Crystal, Case, Method, Remark, "Solute segregation energy, referenced to a substitutional site in bulk Rh (negative values favour segregation) [eV]"
Mn at the coincidence interface of Rh(111) with Si-terminated 3C-SiC(111), "substituting on the most open Rh site, one solute atom per 0.75 nm², matched at 4:3 surface cells, rotated by 30°, SiC strained by 0.7% and 0.7%", r2SCAN meta-GGA, "not checked against measurements; an idealized interface, with no sites tried inside the SiC", 0.41